{"formula": "Ag₂LaMg", "sg": "Fm3̄m", "xc": "WC", "density of states within about 0.2 eV of the Fermi energy [states/eV per atom]": 0.882, "average band velocity magnitude at EF [10⁵ m/s]": 4.193}
{"formula": "Cu₃C", "sg": "R3̄c", "xc": "MS-B86bl", "heat of formation [eV atom⁻¹]": 0.67}